First-principles data

Task: estimate the GGA-PBEsol result for Al2B6N5P3 (space group P3m1) (remark: doubtful: the gap is so narrow that the bands may be crossed or inverted).
Answer: computed lowest direct bandgap 0.850 eV

Q: What does HSE give for Rb2ZnGeSe4 (space group I-42m) (-3% biaxial strain in the (100) plane)?
A: The computed lowest direct bandgap is 3.075 eV.

Q: What does r2SCAN0 give for AgCdAlTe3 (space group Cm)?
A: The computed lowest direct bandgap is 2.216 eV.

Task: estimate the AK13 result for Rb2LiTlI4 (space group P2/m, #10).
Answer: computed lowest direct bandgap 5.039 eV

Task: estimate the BLYP result for KAuS2 (space group Pmmm, #47).
Answer: computed lowest direct bandgap 0.932 eV

Task: estimate the r²SCAN result for SbAsP6 (space group R3, #146).
Answer: computed lowest direct bandgap 1.219 eV

Task: estimate the HSE result for Sc2AlGaN4 (space group C2/m, #12) (biaxially strained by +1.2% in the (001) plane).
Answer: computed lowest direct bandgap 2.705 eV

Task: estimate the HSE12s result for Ga5PAs3Sb (space group R3m, #160).
Answer: computed lowest direct bandgap 0.500 eV